ordered Si0.5Ge0.5O2 [Pnc2]; PBEsol; Γ-point frequency of the computational cell's topmost phonon branch: 843.4 cm^-1; excess enthalpy over a mechanical mixture of Pbcn GeO2 and Pbcn SiO2: 19.77 meV atom⁻¹
CuAgS4O10 [P-1], at the lattice parameters of CuAgSe4O10; rVV10; largest atomic spin magnetic moment: 0.321 Bohr magnetons
ZrS [P4/nmm]; LAK; electronic density of states near the Fermi level (within about 0.4 eV): 0.576 states/eV per atom
InSbO3 [R3m], at 6 GPa; r²SCAN; εs: 9.5
Sn2Bi2S5 [Cm]; HSE06; calculated energy gap: 0.44 eV
spinel MgIn2Se4; HSE06; volume: 25.9 Å3/atom
CsPdBr3 [C2/m], (100) biaxial strain, ε = +1.5%; r2SCAN+D3(BJ)-ATM; lowest Γ-point phonon frequency excluding acoustic modes (imaginary reported as negative): 23.28 cm^-1; one-third of the trace of the high-frequency dielectric tensor: 3.633; long-wavelength refractive index n∞ averaged over polarisation directions: 1.906
ordered BeHg0.5Zn0.5S2 [P3m1]; r²SCAN; electron effective mass: 0.29 m_0
YScZn2Ga2 [P-3m1]; MGGAC; electronic density of states near the Fermi level (within about 0.2 eV): 0.421 states/eV per atom
InSnSb2 [R-3m]; PET-OMat-S (machine-learned potential); c44: 33.61 GPa; Poisson's ratio νH in the Hill approximation: 0.358; longitudinal sound velocity vl (polycrystalline): 3.316 km s⁻¹; polycrystalline transverse sound velocity: 1.560 km s⁻¹; ΘD (elastic): 170.1 K
TaMo7 [I4/mmm]; PBEsol; resistivity ρ at 300 K: 5.4 micro-ohm cm
MoZn4 [Im-3m]; TM; formation energy from the elements: 0.82 eV/atom
Ba2AgCuSb2 [P-6m2]; PBEsol; formation energy from the elements: -0.73 eV/atom
TiTa3Nb4 [P4/mmm]; PBEsol; lowest Γ-point phonon frequency excluding acoustic modes (imaginary reported as negative): 87.69 cm^-1; phonon-limited in-plane resistivity ρab at 300 K: 30.52 micro-ohm cm; ρph(300 K) along c: 28.69 micro-ohm cm; electron-phonon interaction constant lambda: 1.543; electronic mean free path ℓ at 300 K: 1.681 nm
ordered Ba0.75Sr0.25O2 [Immm]; PBEsol; mh* (harmonic average over directions): 2.685 m_0; Γ-point frequency of the computational cell's topmost phonon branch: 922.2 cm^-1
PtIr2Cu [P4/mmm]; PET-OMat-S (machine-learned potential); formation energy from the elements: 0.16 eV/atom
TiB3N4 [Pm]; PBEsol; bulk modulus B: 258 GPa
GaAl6BN8 [P-4m2]; TM; electron effective mass: 0.40 m_0
ordered Rb0.25K0.75BrF [Amm2]; optB88-vdW; mh* (harmonic average over directions): 1.778 m_0; excess enthalpy over a mechanical mixture of I4/mmm KBrF and I4/mmm RbBrF: 4.670 meV atom⁻¹
BaAs2 [P21/m]; PBEsol; formation energy from the elements: -0.80 eV/atom
CaInAl [P-62m]; PBEsol; calculated energy gap: 0.00 eV
Mg2NiGa3 [Pmm2]; PET-OMat-S (machine-learned potential); volume: 17.1 Å3/atom
Pt4Au [I4/m]; EAM (force field) (remark: without LO-TO splitting); ω_max(Γ): 138 cm^-1
rock-salt CaTe [Fm-3m], +4.5% biaxial strain in the (110) plane, other dimensions held; r²SCAN; calculated minimum direct band gap: 2.909 eV